- LiLu3O5 in C2, site: Lu1: an estimate of Eu²⁺'s light (r2SCAN+U ΔSCF and a learned potential's force constants, scaled to measurement) estimated energy of Eu²⁺'s 5d-4f emission 1.76 eV
- Sr2Lu6O11 in P1: an estimate of Eu²⁺'s light (r2SCAN+U ΔSCF and a learned potential's force constants, scaled to measurement) estimated energy of Eu²⁺'s 5d-4f emission 1.86 eV